Simulation summary

Compound	Space group	Theory	Electronic permittivity by r2SCAN	measured
wurtzite GaN	P63mc	r²SCAN	5.45	electronic permittivity 5.35 (wurtzite, high-frequency)